Simulation summary

formula & system & method & remark & log10 of the thermal desorption rate constant k$_{des}$ in s⁻¹ at 200 °C & log10 of the thermal desorption rate constant k$_{des}$ in s⁻¹ at 300 °C & log10 of the thermal desorption rate constant k$_{des}$ in s⁻¹ at 400 °C \\
\hline
C2H6 adsorbed on Ru(10-15) & - & detailed balance with unit sticking on optB88-vdW//rev-vdW-DF2 & the same calculation in rev-vdW-DF2 missed its lab check on binding energies & 9.7 & 10.5 & 11.0 \\
CH$_2$CHNH$_2$ adsorbate on NiSi$_2$(111), Si-terminated & - & detailed balance with unit sticking on rev-vdW-DF2 & this method missed its lab check on binding energies & 8.0 & 9.9 & 11.2 \\
MoO$_2$I on Si-terminated hexagonal MoSi$_2$(10-11) & - & detailed balance with unit sticking on RPBE//rev-vdW-DF2 & the same calculation in rev-vdW-DF2 missed its lab check on binding energies & -15.1 & -9.2 & -5.0 \\
Ru(acac)2(CO)2 adsorbed on Ru/Si-terminated CsCl-type RuSi(110) & acac: acetylacetonate & detailed balance with unit sticking on optB88-vdW//rev-vdW-DF2 & the same calculation in rev-vdW-DF2 missed its lab check on binding energies & 9.8 & 11.7 & 13.0 \\
Cl adatom on Ni/Si-terminated NiSi(111) & - & detailed balance with unit sticking on r²SCAN+rVV10//rev-vdW-DF2 & the same calculation in rev-vdW-DF2 missed its lab check on binding energies & -27.7 & -20.4 & -15.3 \\
BH$_2$F adsorbed on the Mo(111) surface & - & detailed balance with unit sticking on RPBE//rev-vdW-DF2 & the same calculation in rev-vdW-DF2 missed its lab check on binding energies & 3.2 & 5.6 & 7.2 \\
Al(acac)(CH3)2 adsorbed on Al-terminated θ-CuAl2(001) & acac: acetylacetonate & detailed balance with unit sticking on optB88-vdW//rev-vdW-DF2 & the same calculation in rev-vdW-DF2 missed its lab check on binding energies & -2.0 & 1.9 & 4.6 \\
surface-bound SiFI₃ on IrSi (011) in the b < a < c axis setting, Si-terminated & - & detailed balance with unit sticking on rev-vdW-DF2 & this method missed its lab check on binding energies; some starts fell apart, so it may be short-lived & 9.0 & 10.4 & 11.3 \\
CH$_2$CO* on the Si-terminated RhSi(011) surface (MnP structure type, axes b < a < c) & - & detailed balance with unit sticking on rev-vdW-DF2 & this method missed its lab check on binding energies & 1.0 & 4.0 & 6.1 \\
HI adsorbate on RuAl(100), Al-terminated & - & detailed balance with unit sticking on rev-vdW-DF2 & this method missed its lab check on binding energies & 11.1 & 11.6 & 12.0 \\
surface-bound CH$_2$NH on (210)-oriented TiSi (silicon termination, axial lengths b < c < a) & - & detailed balance with unit sticking on rev-vdW-DF2 & this method missed its lab check on binding energies & 0.5 & 3.5 & 5.6 \\
SiH$_2$(CH$_3$)$_2$ adsorbed on the Co(0001) surface & - & detailed balance with unit sticking on optB88-vdW//rev-vdW-DF2 & the same calculation in rev-vdW-DF2 missed its lab check on binding energies; some starts fell apart, so it may be short-lived & 11.3 & 11.8 & 12.2 \\
SiI$_3$N(C(CH$_3$)(NCH$_3$))(CH$_3$) adsorbate on Co–Si-terminated CoSi(100) & - & detailed balance with unit sticking on optB88-vdW//rev-vdW-DF2 & the same calculation in rev-vdW-DF2 missed its lab check on binding energies; a lower, chelated state may have been missed; some starts fell apart, so it may be short-lived & 0.3 & 4.0 & 6.5 \\
Al(C2H5)3 adsorbed on Al-terminated γ-TiAl(110) & - & detailed balance with unit sticking on r²SCAN+rVV10//rev-vdW-DF2 & the same calculation in rev-vdW-DF2 missed its lab check on binding energies; some starts fell apart, so it may be short-lived; the slab's lower magnetic state isn't used & 5.3 & 7.6 & 9.2 \\
O$_2$ adsorbed on the silicon-terminated (021) face of the C49 polymorph of TiSi$_2$ (a axis shortest, b axis longest) & - & detailed balance with unit sticking on r²SCAN+rVV10//rev-vdW-DF2 & the same calculation in rev-vdW-DF2 missed its lab check on binding energies; some starts fell apart, so it may be short-lived & -12.2 & -7.3 & -3.8 \\
AlHF$_2$ adsorbed on the Rh(111) surface & - & detailed balance with unit sticking on rev-vdW-DF2 & this method missed its lab check on binding energies; a bond is so stretched that an adsorbate may be little more than its pieces & -8.0 & -3.9 & -1.0 \\
SiCl$_3$N(CH$_3$)$_2$ adsorbed on the (010) surface of ScSi with mixed Sc/Si termination (lattice parameters c < a < b) & - & detailed balance with unit sticking on r²SCAN+rVV10//rev-vdW-DF2 & the same calculation in rev-vdW-DF2 missed its lab check on binding energies; some starts fell apart, so it may be short-lived & 7.0 & 8.7 & 9.8 \\
cyclo-CH$_2$CH$_2$CH$_2$CH$_2$CHCH adsorbed on the N/Ti-terminated TiN(100) surface & - & detailed balance with unit sticking on rev-vdW-DF2 & this method missed its lab check on binding energies & 9.9 & 10.9 & 11.7 \\
Ti(CH3)2Cp2 adsorbed on Al-terminated Al3Ti(110) & - & detailed balance with unit sticking on r²SCAN+rVV10//rev-vdW-DF2 & the same calculation in rev-vdW-DF2 missed its lab check on binding energies; some starts fell apart, so it may be short-lived & 10.8 & 11.8 & 12.6 \\
Al(CH$_3$)I$_2$ adsorbate on Al$_3$Ta(110), Al-terminated & - & detailed balance with unit sticking on rev-vdW-DF2 & this method missed its lab check on binding energies & -4.9 & -1.0 & 1.7 \\
CH3I adsorbed on N-terminated ε-TaN(10-11) & - & detailed balance with unit sticking on optB88-vdW//rev-vdW-DF2 & the same calculation in rev-vdW-DF2 missed its lab check on binding energies & -0.5 & 2.2 & 4.0 \\
AlH2Cp adsorbed on Al/Ni-terminated NiAl(110) & - & detailed balance with unit sticking on rev-vdW-DF2 & this method missed its lab check on binding energies; some starts fell apart, so it may be short-lived & -4.6 & -0.9 & 1.7 \\
EtCpH* on Ir(111) & EtCpH: 1-ethylcyclopentadiene & detailed balance with unit sticking on rev-vdW-DF2 & this method missed its lab check on binding energies & -7.5 & -2.8 & 0.4 \\
cyclo[CH2CH2CH2CH2CH2] adsorbed on Si-terminated ZrSi2(021) (axes c < a < b) & - & detailed balance with unit sticking on r²SCAN+rVV10//rev-vdW-DF2 & the same calculation in rev-vdW-DF2 missed its lab check on binding energies & 11.8 & 12.5 & 12.9 \\